Simulation summary

Sc5Ag4Al in P4/mmm, no. 123 / LDA (remark: doubtful: the average over energy may be far from the value at the Fermi level itself, and can even change the other way) / average DOS within approximately ±0.2 eV of the Fermi level: 0.786 states/eV per atom
C10H6Te2 in P-1 / LDA / hole effective mass (harmonic mean over directions): 2.290 m_e